| Formula | Space group | Functional | Formation energy [eV/atom] |
|---|---|---|---|
| monoclinic NaCaSiO3(OH) | P21 | r2SCAN+rVV10 | -2.67 |
| orthorhombic SbAsSe3 | Pnma | r2SCAN+rVV10 | -0.19 |
| cubic Cr3RhN | Pm-3m | DFT-r2SCAN | -0.34 |
| triclinic Bi4MnFe3O12 | P1 | r2SCAN+U | -1.56 |
| orthorhombic CuSbS | Pnma | DFT-r2SCAN | -0.20 |
| BiAs | R3m | r2SCAN+rVV10 | -0.05 |
| ZrCoGe | Pnma | r2SCAN+rVV10 | -0.71 |
| orthorhombic AlAsSe3 | Cmc21 | rev-vdW-DF2 | -0.48 |
| Sr3CdO4 | Pm-3m | DFT-r2SCAN | -2.51 |
| monoclinic Ca2As3 | P2/c | DFT-r2SCAN | -1.04 |
| orthorhombic CuS2 | Pnnm | r2SCAN+rVV10 | -0.21 |
| rhombohedral Fe4Co8Ga3Ge | R-3m | DFT-r2SCAN | -0.25 |
| monoclinic Hf2Ta2C3 | C2/m | DFT-r2SCAN | -0.88 |
| Zn2Mo3O8 | P63mc | r2SCAN+U | -1.85 |
| triclinic Tl2Ni(H2P2O7)2·2H2O | P-1 | r2SCAN+U+rVV10 | -1.75 |
| rhombohedral HgGa4As4Se | R3m | r2SCAN+rVV10 | -0.40 |
| Dy3NiSi2 | Pnma | DFT-r2SCAN | -0.82 |
| rhombohedral NaBS2 | R-3c | r2SCAN+rVV10 | -0.91 |
| trigonal PbTi2O6 | P-31m | DFT-r2SCAN | -2.52 |
| cubic V3Zn2N | P4132 | DFT-r2SCAN | -0.65 |
| tetragonal Sc3Au5 | P4/mmm | DFT-r2SCAN | -0.86 |
| tetragonal Rb2TeBr6 | I4/m | DFT-r2SCAN | -1.19 |
| tetragonal ThCoSi3 | I4mm | DFT-r2SCAN | -0.64 |
| BaLu2O4 | Pnma | r2SCAN+rVV10 | -3.65 |